Computed values

Within r2SCAN, rhombohedral O12 Sn1 V6 in R-3 is found to have a ΔHf of -2.49 eV/atom.
Within r2SCANh, monoclinic B2 Be2 Ca1 F1 Na1 O6 in Cc is found to have a ΔHf of -2.97 eV/atom.
orthorhombic Li3 Sr3 Zn1 in Imm2 was studied in r2SCAN, where its ΔHf equals -0.03 eV/atom.
Within r2SCAN+rVV10, monoclinic Nb1 Ta2 Te6 in C2/m is found to have a ΔHf of -0.47 eV/atom.
Within r2SCAN+U, monoclinic Ge3 Mn2 O8 in C2/m is found to have a ΔHf of -1.97 eV/atom.
Within r2SCAN, orthorhombic Ge1 Ni1 Tm1 in Pnma is found to have a ΔHf of -0.87 eV/atom.
kesterite Cu2MgSnSe4 was studied in r2SCAN, where its ΔHf equals -0.62 eV/atom.
Within r2SCAN+rVV10, La2BiN in P4/nmm is found to have a ΔHf of -1.52 eV/atom.